Computed values

HSE06 hybrid DFT predicts that the complex formed by an Al-for-B substitution and a B-on-N antisite in h-BN [P63/mmc] (at the measured lattice, charge -1, spin 1/2, about Cs symmetry, nucleus: B with 3 B at 1.62 to 1.82 Å and 1 Al at 1.91 Å, part of the defect and with the most spin) (remark: in a test radical the isotropic part was over 25% off the all-electron value) has a principal ¹¹B hyperfine coupling constant of smallest magnitude of 128 MHz, a middle ¹¹B hyperfine tensor eigenvalue (ordered by magnitude) of 130 MHz, a largest-magnitude principal value of A(¹¹B) of 226 MHz and a core contribution to A_iso(¹¹B) of -39.2 MHz.